First-principles data

AlInSe$_3$ (Cmc2$_1$, orthorhombic), neutral antisite Se on the Al sublattice, 30 atoms/cell; N12; total magnetization of the cell: 1 μ_B; largest atomic spin magnetic moment: 0.281 μ_B
NbZrN$_2$ (P6$_3$mc, hexagonal); r2SCAN+SOC; density of states within about 0.4 eV of the Fermi energy: 0.365 states/eV per atom
Pt$_2$Mo (Immm, orthorhombic), (110) face, 9.0-Å-thick slab; EAM (force field); γ$_{surf}$: 2.1 J m⁻²
wurtzite-stannite HgCu$_2$GeS$_4$; DFT (PBEsol) (remark: doubtful: the gap is so narrow that the bands may be crossed or inverted); computed band gap E$_g$: 0.1 eV [experimental value: band gap 1.6 eV (high-temperature orthorhombic)]
Ni$_7$Fe$_2$ (P-31m, trigonal), substitutional Mn on the Ni site (next to 6 Fe and 6 Ni), substitution level 1/21; HSEsol (remark: doubtful: the cells may be in different spin or electronic states, so their differences needn't come from the stated change); density of states within about 0.4 eV of the Fermi energy: 0.286 states/eV per atom; spin polarisation of the electronic states near the Fermi level: -38.11 %; total magnetization of the cell: 40.07 μ_B; largest atomic spin magnetic moment: 3.852 μ_B
AlInZrHf (P4mm, tetragonal), substitutional Ge on the Al site, substitution level 1/8; r2SCAN+rVV10; density of states within about 0.4 eV of the Fermi energy: 0.600 states/eV per atom
SnIn$_2$S (I-42d, tetragonal); PET-OMat-S (machine-learned potential); lowest optical phonon frequency at Γ (imaginary shown as negative): 33.31 cm^-1
CoSrNa$_2$O$_4$ (I-4, tetragonal); DFT (r2SCAN); electron effective mass m*: 1.96 m₀
L12 Ni$_3$Mn (Pm-3m, cubic), substitutional Pd on the Mn site, substitution level 1/8; AM05 (remark: doubtful: it includes the strain energy of another functional's geometry); energy of substitution: 0.9 eV
Nb$_6$TaTi (Amm2, orthorhombic), neutral Ta-site vacancy, vs. pure elements, 32 atoms/cell; DFT (r2SCAN); energy of formation: 2.5 eV
MoV$_3$Ge$_8$ (Immm, orthorhombic); PET-OMAD-S (machine-learned potential); G$_H$: 108.0 GPa; VRH-averaged elastic modulus E: 260.1 GPa; maximum phonon frequency at Γ (simulation cell): 272.9 cm^-1; alloy formation enthalpy from the I4/mmm parent compounds MoGe$_2$ and VGe$_2$: 0.285 meV per atom; Poisson's ratio (Voigt–Reuss–Hill average): 0.204; isotropic aggregate V$_P$: 6.037 km/s
Au6GeBi2 (P-3m1), (0001) surface, 12.3 Å film; DFT (PBEsol); E$_{vac}$ − E$_F$: 4.6 eV